{"formula": "TiW(010) surface", "sg": "Pmmn, orthorhombic", "case": "terminated by TiW over TiW", "xc": "DFT-r2SCAN", "surface energy σ [J/m²]": 2.6}
{"formula": "KBaAsO4(001) surface", "sg": "Pnma, orthorhombic", "case": "terminated by Ba over 2 O", "xc": "DFT-r2SCAN", "half the trace of the surface stress tensor (tensile positive) [N/m]": 0.2}